{"formula": "a free-standing (001) film of 6 cation layers cut from tetragonal (P42/nmc) HfO2", "case": "indexed on a 3.6 × 3.6 × 5.2 Å cell, with 1 HCl taken up on each face per 25 Å² cell", "xc": "r2SCAN+rVV10", "remark": "not checked against measurements; the film left that phase as it relaxed, and what it became depends on the search; sensitive to the arrangement of H", "⟨d_bond⟩ in cation layer 1 from the higher-E_vac face [Å]": 2.131, "⟨d_bond⟩ in cation layer 2 from the higher-E_vac face [Å]": 2.104, "⟨d_bond⟩ in cation layer 3 from the higher-E_vac face [Å]": 2.107, "⟨d_bond⟩ in cation layer 4 from the higher-E_vac face [Å]": 2.107, "⟨d_bond⟩ in cation layer 5 from the higher-E_vac face [Å]": 2.106, "⟨d_bond⟩ in cation layer 6 from the higher-E_vac face [Å]": 2.091}
{"formula": "freestanding (110)-oriented cubic Fm-3m ZrO₂ thin film with a thickness of 12 cation layers", "case": "no adsorbates, symmetry imposed", "xc": "r2SCAN+rVV10", "remark": "not checked against measurements; keeps its phase only while its symmetry is held", "bond length averaged over cation layer 1 as counted from each of the two surfaces [Å]": 2.117, "bond length averaged over cation layer 2 as counted from each of the two surfaces [Å]": 2.192, "bond length averaged over cation layer 3 as counted from each of the two surfaces [Å]": 2.195, "bond length averaged over cation layer 4 as counted from each of the two surfaces [Å]": 2.200, "bond length averaged over cation layer 5 as counted from each of the two surfaces [Å]": 2.199, "bond length averaged over cation layer 6 as counted from each of the two surfaces [Å]": 2.200}
{"formula": "freestanding Hf₀.₅Zr₀.₅O₂ membrane with (001) faces and 6 cation layers, derived from the tetragonal P42/nmc polymorph", "case": "Miller indices referred to a 3.6 × 3.6 × 5.2 Å cell, alternating Hf and Zr planes, 1×2 supercell, clean surfaces", "xc": "r2SCAN+rVV10", "remark": "not checked against measurements; it may have no barrier to the lower form; only metastable", "bond length averaged over cation layer 1 as counted from each of the two surfaces [Å]": 2.049, "bond length averaged over cation layer 2 as counted from each of the two surfaces [Å]": 2.110, "bond length averaged over cation layer 3 as counted from each of the two surfaces [Å]": 2.130}